Computed values

V₁₃Ni₃ [P4/mmm] by PBE -> near-Fermi-level density of states (DOS, window half-width ≈ 0.4 eV) 1.218 states/eV per atom
ScOs2 [P63/mmc] by LDA -> near-Fermi-level density of states (DOS, window half-width ≈ 0.4 eV) 0.908 states/eV per atom
Bi₂Sr₂MgCu₂O₈ [I4/mmm], at 6 GPa by r2SCAN+rVV10 (remark: doubtful) -> near-Fermi-level density of states (DOS, window half-width ≈ 0.4 eV) 0.149 states/eV per atom
MnFePtCo₉ [P3m1] by PBEsol -> near-Fermi-level density of states (DOS, window half-width ≈ 0.4 eV) 1.357 states/eV per atom, spin polarization near the Fermi level -29.24 %, largest local spin magnetic moment μ_spin 2.560 μ_B